Computed values

Co2GaAl [P4/mmm], (110) surface, 6.0 Å film by MACE-MPA-0 (machine-learned potential) => E_surf 1.76 J m-2
Zn2SiO4 [Pbam], (010) surface, 4.7 Å film by PBEsol => E_vac − E_CBM 3.42 eV